Computed values

At the r²SCAN level, SrLaCuGaO5 [Cm] shows a magnetic moment of 0.00 μB per atom.

At the r²SCAN level, K2CdGeO4 [I-42m] shows a magnetic moment of 0.00 μB per atom.

At the r2SCAN+rVV10 level, Ac3TaO7 [Cmcm] shows a density of 8.98 g/cm³, an energy above competing phases of 20 meV/atom and a cohesive energy of 7.25 eV/atom.

According to r²SCAN, MnPt4Al3 [I4/mmm] has a shear modulus of 64 GPa and a Young's modulus of 173 GPa.

At the an estimate of Ce³⁺'s light (r2SCAN+U ΔSCF and a learned potential's force constants, scaled to measurement) level, Ba5(BO3)3Br [P63] shows an estimated energy of Ce³⁺'s 5d-4f emission of 2.37 eV.

At the r²SCAN level, CeCoSn2 [P21/m] shows a formation energy of -0.46 eV per atom.

At the r²SCAN level, Re3B [P6322] shows a magnetic moment of 0.00 μB per atom.

At the r²SCAN level, InGaS2 [Pmn21] shows a formation energy of -0.69 eV per atom.

According to r²SCAN, calcium orthotellurate [P-31c] has a formation energy of -2.59 eV per atom.

At the r²SCAN level, the (10-11) face of NiAs-type titanium arsenide [P63/mmc] shows a work function of 3.18 eV.

According to an optimally tuned hybrid (PBE-based), BaGa2Te4 [I422] has a tuned share of exact exchange at short range of 32.1 % and a spread of the Wannier function that it's tuned on of 3.31 Å².

At the r²SCAN level, the (211) face of ZrZn3 [Pm-3m] shows a work function of 3.69 eV.

According to r2SCAN+rVV10, the (210) surface of Hf2Zr4AgHg [Pmmm] has a surface energy of 2.07 J/m².

At the HSEsol level, In8Ga16AsN23 [Pm] shows a volume of 12.6 Å³ per atom.

At the r²SCAN level, Ag3VS4 [P-43m] shows a bulk modulus of 25 GPa.

According to GGA-PBEsol, the (010) surface of SrLa4NiS4 [Cmcm] (no spin) has a work function of 2.01 eV.